Computed values

monoclinic Ti₄Pt₃NiSi₈ (space group No. 6) by DFT-PBE => energy of formation -0.5 eV/atom
trigonal HgZnSTe (space group No. 156) by r2SCAN+D3(BJ) (remark: doubtful: it includes the strain energy of another functional's geometry) => energy of formation -0.4 eV/atom
Ru2Ir3Si10 (space group I4/mmm) by DFT-PBE => energy of formation -0.3 eV/atom
trigonal RbLiS₂ (space group No. 156) by DFT-PBEsol => energy of formation -0.8 eV/atom
monoclinic W₃NbS₄Te₄ (space group No. 6) by vdW-DF-C09 (remark: doubtful: it includes the strain energy of another functional's geometry) => energy of formation -0.5 eV/atom
D03 Fe₃Ga by DFT-PBE (remark: doubtful: it includes the strain energy of another functional's geometry) => energy of formation 0.0 eV/atom
orthorhombic Pb₃TeO₆ (space group No. 63) by r2SCAN+rVV10 => energy of formation -1.1 eV/atom
Cs2PdBr3Cl (space group Amm2) by DFT-r2SCAN => energy of formation -1.5 eV/atom